Computed values

Pd on a Cu site at the Σ5 (310)[001] symmetric tilt grain boundary of θ-phase CuAl₂, Cu substitutional site, 2.0 Å off the boundary plane, 1 solute/0.91 nm²; DFT (r2SCAN) (remark: not checked against measurements); solute binding energy relative to a substitutional site in bulk CuAl₂, negative if bound -0.02 eV
P substitution for Al at the Al-terminated θ-CuAl₂(001) ∥ N-terminated WC-type TaN(0001) CSL interface, interfacial solute density of one atom per 1.08 nm², 3:15 surface cells in coincidence at 15°, TaN side strained by 0.1% and -3.7%; RPBE (remark: not checked against measurements; an idealized interface, with no sites tried inside the TaN); minimum segregation energy over all sites, relative to a substitutional site in bulk CuAl₂ (negative if bound) -0.53 eV
Ti substituting for Al at the coincidence interface of Al-terminated θ-CuAl2(001) with Ti(0001), interfacial solute density of one atom per 1.08 nm², 3:15 surface cells in coincidence at 15°, titanium layer strained by 0.1% and -3.6%; DFT (r2SCAN) (remark: not checked against measurements; an idealized interface, with no sites tried inside the Ti; the partner has distorted; the host has moments that may be an artifact; the interface was relaxed in a higher electronic state); minimum segregation energy over all sites, relative to a substitutional site in bulk CuAl₂ (negative if bound) -0.19 eV